1. orthorhombic Ca7RhN6 (space group Ibam): r2SCAN shifted to the HSE06 gap calculated onset–gap separation (E_onset − E_gap) 0.02 eV, direct absorption onset at α = 10 μm⁻¹ 1.33 eV, direct optical absorption coefficient α at λ = 589 nm 11 per μm, ideal solar cell efficiency η (thickness L = 0.5 μm, direct absorption) 32.5 %
2. tetragonal BaGeP2 (space group I-42d): r2SCAN+rVV10 shifted to the HSE06 gap calculated onset–gap separation (E_onset − E_gap) 0.99 eV, direct absorption onset at α = 10 μm⁻¹ 2.53 eV, direct optical absorption coefficient α at λ = 589 nm 1.0 per μm, ideal solar cell efficiency η (thickness L = 0.5 μm, direct absorption) 11.0 %